DFT results

Task: estimate the PBEsol on r²SCAN geometries result for B interstitial in a-Mo₂C (relaxed from the largest voids, mean over sites) (remark: not checked against measurements; a learned potential made the glass).
Answer: formation energy in the B-rich limit (bulk B reference) -0.24 eV

Q: What does r²SCAN+rVV10 give for the reaction Si-Si + CH3OH → Si-OCH3 + H-Si of one molecule with one Si-Si bond in amorphous SiC:H dielectric whose H atomic fraction is 42% (represented by Si₄₀C₄₄H₆₀) (at one 2.47 Å bond picked as typical, with the attacked Si bonded to 3 C and 1 Si, and the leaving Si to 3 C and 1 Si at angles of 94°, 119° and 126° to the bond, in the product) (remark: the glass is a bond-switching model)?
A: The Si···Si separation between the attacked centre and the departing atom is 3.57 Å, the d(Si–O) between the attacked atom and the O from the molecule is 1.68 Å, the d(O_molecule–H_transferred) is 2.20 Å and the distance d(Si–H) between the leaving and transferred atoms is 1.49 Å.